Simulation summary

Within CCSD(T)//ωB97X-D3(BJ), gaseous Al(OAc) (name: (acetato)aluminium) (remark: not checked against measurements) is found to have a vertical ionization potential of 8.30 eV and an adiabatic IP of 7.95 eV.

Within r2SCAN+rVV10//rev-vdW-DF2, B3 aluminum phosphide (remark: not checked against measurements; has imaginary modes) is found to have a formation energy (from solid Al and black phosphorus) of -0.73 eV atom⁻¹.

the gas-phase ion-pair formation e⁻ + RhCp(CO)(PMe3) → Rh(CO)(PMe3)⁺ + Cp⁻ + e⁻ was studied in ωB97M-V//ωB97X-D3(BJ) (remark: not checked against measurements), where its thermodynamic energy threshold E_thr at 0 K equals 7.99 eV.

Within r2SCAN with spin–orbit coupling + Boltzmann transport with a constant relaxation time, alpha-tungsten monoboride (at the r2SCAN equilibrium geometry) (remark: the same calculation in r2SCAN missed its lab check on Hall coefficients for a constant mean free path) is found to have an ordinary Hall coefficient R_0 at 295 K in a weak field parallel to a (negative for electron-like carriers) of -1.44 ×10⁻¹⁰ m³/C, a R_H (ordinary, B → 0, B ∥ c, T = 295 K, negative if electron-like) of -0.438 ×10⁻¹⁰ m³/C and a directionally averaged low-field Hall coefficient R_0 at T = 295 K of -1.10 ×10⁻¹⁰ m³/C.

Within HSE06-D3(BJ)//r2SCAN+rVV10, trimethylaluminium adsorbed on a full inhibitor layer of acetic acid (bound by AcOH + OH* → C2H3O2* + H2O; 5.4 per nm²) on OH-terminated amorphous Al2O3 (7.2 OH nm⁻²) (A = 1.11 nm² per cell) (remark: not checked against measurements; one patch of a glass that a learned potential made; the reference layer relaxed to a lower form; the slab has a lower form) is found to have a molecular adsorption energy (negative if bound) of -1.28 eV.

Within rev-vdW-DF2, tungsten hexachloride [R-3] (remark: not checked against measurements; has imaginary modes) is found to have a harmonic-phonon reaction enthalpy for formation from solid W and Cl2 gas (298 K, 1 bar) of -1.022 eV atom⁻¹.

Within r2SCAN+rVV10, the reaction Si-O + HF → Si-F + H-O of one molecule with one Si-O bond in amorphous organosilicate dielectric (SiCOH) averaging 0.67 methyl groups per silicon atom (simulated as Si27C18O45H54) (unreacted molecule next to one representative bond, d(Si–O) = 1.63 Å, ∠Si–O–Si = 145°, attacked Si bound to 3 O + 1 C, leaving O to 2 Si) (remark: the glass is a bond-switching model) is found to have a d(Si–O) between the attacked and leaving atoms of 1.63 Å, a distance between the attacked Si and the F of the molecule of 3.78 Å, a distance between the attacking molecule's fluorine and the transferring hydrogen of 0.95 Å and a distance between the leaving-group oxygen and the transferring hydrogen of 2.64 Å.

Within DFT (PBEsol), the band of the symmetric N-H stretch of NH2 bonded to Hf (one mode per cell) at the reacting site after the step N-HfCl3* + NH3 → N-HfCl2(NH2)* + HCl (earlier: HfCl4 binds at N-H and loses Cl as HCl) on (0001)-oriented β-Si3N4 with 6.0 NH2 and 6.0 NH surface species per nm² (in-plane cell area of 1.5 nm²) (remark: not checked against measurements; the product may have lower forms; rough, from few k-points) is found to have an infrared band strength per cell, summed over the two in-plane axes of 2.4 km/mol.

Within transition-state theory with Eckart tunneling on PW6B95-D3(BJ)//ωB97X-D3(BJ), the gas-phase reaction HfI4 + Si(OOH)(OSiH3)3 → Hf(OOSi(OSiH3)3)I3 + HI (second reactant: a molecular model of a hydroperoxide; surface modeled: silica) (remark: not checked against measurements; another of the model's groups binds in the highest saddle, which may lie too low; overstated, as the saddle lies below the reactants) is found to have a base-10 logarithm of the limiting high-pressure rate constant k_∞ in cm³ molecule⁻¹ s⁻¹ at 100 °C of -12.7, a base-10 logarithm of the limiting high-pressure rate constant k_∞ in cm³ molecule⁻¹ s⁻¹ at 200 °C of -13.6, a base-10 logarithm of the limiting high-pressure rate constant k_∞ in cm³ molecule⁻¹ s⁻¹ at 300 °C of -14.1 and a base-10 logarithm of the limiting high-pressure rate constant k_∞ in cm³ molecule⁻¹ s⁻¹ at 400 °C of -14.5.

SrHfO3 (perovskite, 8 f.u.) with 1 Mg-for-Hf and 2 Ta-for-Hf substitutions (most stable configuration found, cell and ions fully relaxed, P-1 symmetry) was studied in r2SCAN+rVV10 (remark: not checked against measurements), where its mean bond distance around Hf equals 2.072 Å, its minimum bond length around Hf equals 2.043 Å, its effective co-ordination number of hafnium equals 6, its Δr_max(Hf) from the ideal site equals 0.00 Å and its Δr_max(O) from the ideal site equals 0.48 Å.

cyclo[CH(SiH3)CHCHCHCH]* -> cyclo[CH(SiH2)CHCHCHCH]* + H* on Si-terminated CoSi2(111) was studied in rev-vdW-DF2 (remark: not checked against measurements), where its ΔE_rxn (species adsorbed separately) equals -0.79 eV.

The reaction O-H* + HfCl4 → O-HfCl3* + HCl at a full inhibitor layer of iodoethane (bound by EtI → C2H5* + I*; 1.7 per nm²), less one molecule per cell, on OH-terminated amorphous HfO2 (6.7 OH nm⁻²) (at a gas pressure of 10 Pa, in a 1.19 nm² simulation cell) was studied in transition-state theory on r2SCAN+rVV10 (remark: not checked against measurements; one patch of a glass that a learned potential made; with estimated vibrations), where its Arrhenius activation energy of the surface reaction starting from the adsorbed state at 250 °C equals 1.52 eV, its log10 of the prefactor of the reaction from the adsorbed state in s⁻¹ at 250 °C equals 13.1, its common logarithm of the forward reaction rate coefficient (per second, from the adsorbed state) at 250 °C equals -1.5, its lg(k_rev/s⁻¹), T = 250 °C equals 5.3, its E_a for desorption of the gaseous product (Arrhenius, 250 °C) equals 0.52 eV and its base-10 logarithm of the Arrhenius A factor for release of the gaseous product from the surface, in s⁻¹, at 250 °C equals 14.2.

Mo(NH3)F2* → Mo(NH2)(HF)F* on the Mo/N-terminated β-Mo2N(001) surface was studied in rev-vdW-DF2, where its N–H distance in the transition state, breaking bond equals 1.45 Å, its length of the forming F-H bond in the transition state equals 1.08 Å, its magnitude of the imaginary frequency at the transition state in the rigid-slab approximation equals 279 1/cm, its total net Bader charge of the adsorbed species in the TS geometry equals -0.48 e and its ΔE_ZPE‡ for the forward reaction equals -0.12 eV.

The reaction O-H* + HfCpCl3 → O-HfCl3* + CpH (HfCpCl3 = trichloro(cyclopentadienyl)hafnium) on hydroxylated m-ZrO2(-111) with 4.5 bridging OH/nm² (A = 1.33 nm² per cell) was studied in HSE06-D3(BJ)//r2SCAN+rVV10 (remark: r2SCAN+rVV10 missed its lab check on barriers; a higher saddle may lie on the way; includes a rearrangement of the surface), where its activation energy from the adsorbed state equals 1.13 eV.

Within DD-RSH-CAM, an As_i center in cubic strontium titanate [Pm-3m] is found to have a minimum As–O interatomic distance in charge state +5 of 1.66 Å, a minimum As–O interatomic distance in charge state +3 of 1.86 Å and a minimum As–O interatomic distance in charge state -1 of 1.83 Å.

The reaction F* + aniline → NHPh* + HF on F-terminated amorphous SiO2 (4.1 F nm⁻²) (at a gas pressure of 10 Pa, in a 1.45 nm² simulation cell) was studied in transition-state theory on rev-vdW-DF2//r2SCAN+rVV10 (remark: this method missed its lab check on sticking probabilities; one patch of a glass that a learned potential made; the slab has a lower form), where its Arrhenius activation energy of the surface reaction starting from the adsorbed state at 250 °C equals 1.24 eV, its common logarithm of the forward reaction rate coefficient (per second, from the adsorbed state) at 250 °C equals -0.2, its lg(k_rev/s⁻¹), T = 250 °C equals 8.5 and its decadic logarithm of the reaction probability per incident molecule at 250 °C equals -12.6.

Within ωB97M-V/SMD//B3LYP-D4 with no outer waters, [Zr(C2H4NO2)(OH)3(H2O)](aq) (distorted octahedral, singlet, ligand bound by 1 amine N and 1 carboxyl O; ligand, in any protonation state: glycinate) is found to have a HOMO energy of -10.273 eV, an E_LUMO (possibly a diffuse state) of 0.615 eV, a solvation free energy (continuum model) of -177.3 kJ mol⁻¹ and a magnitude of the dipole moment of 12.74 D.

Within r2SCAN meta-GGA, gallium nitride [P63mc] (wurtzite-type, stretched along [2-1-10] with transverse and shear stresses relaxed to zero) is found to have a frequency of the softest non-translational phonon mode in a small supercell under 22.5% tensile strain (negative values denote imaginary modes) of 2.46 THz.

The reaction O-H* + Ru(acac)3 → O-Ru(acac)2* + Hacac (Ru(acac)3 = tris(acetylacetonato)ruthenium) on amorphous MoO3 with 4.1 OH per nm² (a model of molybdenum's native oxide) (1.46 nm² cell) was studied in rev-vdW-DF2//r2SCAN+rVV10 (remark: r2SCAN+rVV10 missed its lab check on barriers; from a constrained structure, not a true saddle; one patch of a glass that a learned potential made), where its E_TS relative to the separated reactants equals -0.57 eV.

A Ti_Sc center in scandium trialuminide [Pm-3m] was studied in PBEsol on r2SCAN geometries (remark: not checked against measurements), where its Ti impurity formation energy, referenced to bulk Ti and bulk Sc equals 0.40 eV.

One N2 molecule in a-BN with sp² hybridization was studied in PBE0-D3(BJ) on r2SCAN+rVV10 geometries (remark: not checked against measurements; the glass is a bond-switching model; for the intact gas, which may also react with the glass; may be too low, as a cell with no path isn't counted), where its energy barrier for permeation from the gas phase to the highest saddle point on the most favourable path through the glass, median across 3 simulation cells equals 1.67 eV and its median E_a for diffusion (highest transition state on the easiest route through the glass vs. the most stable site, n = 3 cells) equals 1.56 eV.

An O atom (bonded to 3 Ga; 3.21 Å from the defect) at an O vacancy (charge 0; the missing O was bonded to 3 Ga; nearest metals Ga at 1.5 Å, Ga at 1.6 Å, Ga at 2.5 Å, Ga at 3.3 Å and Ga at 3.3 Å) in amorphous Ga2O3 was studied in r2SCAN meta-GGA (remark: not checked against measurements; a learned potential made the glass; with the core hole its sign may differ), where its initial-state chemical shift of the O 1s binding energy from its mean in the defect-free film equals 0.14 eV and its initial-state O 1s core-level shift (CLS) from the same atom's binding energy in the pristine structure equals 0.43 eV.

Within RPBE, Zr migration by the vacancy mechanism in Au [Fm-3m] (path: the lowest for long-range travel, on Au's site, paired with a vacancy of Au) is found to have an activation barrier for hopping of 1.26 eV.

Within HSE06 on r2SCAN geometries, a Zn atom (bonded to 4 O; 3.98 Å from the defect) at an O vacancy (charge 0; the missing O was bonded to 2 In and 1 Ga; nearest metals In at 1.7 Å, In at 1.9 Å, Ga at 2.3 Å, In at 3.3 Å and In at 3.7 Å) in a-In–Ga–Zn–O with cation ratio In:Ga:Zn = 3:1:2 (remark: such values missed their lab check; a learned potential made the glass; it may ionize in a larger cell) is found to have a QCC C_Q for Zn-67 of -23.2 MHz.